We ran PBEsol on the band of the Si-H stretch of SiH bonded to three Si (4 modes per cell) at the reacting site after the step Si-H* + MoO2Cl2 → Si-MoO2Cl* + HCl on Si(110):H with one H on every atop site (supercell cross-section 1.3 nm²) (remark: the product may have lower forms) and found that its average interatomic distance in the bonds that stretch is 1.506 Å.

When an In atom (bonded to 5 O; 3.65 Å from the defect) at an O vacancy holding one H (charge -1; as H on metal; the missing O was bonded to 2 In and 2 Zn; nearest metals Zn at 2.1 Å, In at 2.2 Å, In at 2.3 Å, Zn at 2.3 Å and Ga at 3.4 Å) in amorphous InGaZnO$_{4}$ with a low mass density of 5.24 g cm⁻³ is calculated with r2SCAN (remark: such values missed their lab check, which had only other elements; a learned potential made the glass; it may ionize in a larger cell; metals trap two of the electrons, and in HSE06 such forms are almost never as stable as charge +1; the sign means little, as η is near 1), the quadrupole coupling constant C_Q of ¹¹⁵In is 189 MHz and the asymmetry η$_{Q}$ of the quadrupole coupling tensor is 0.97.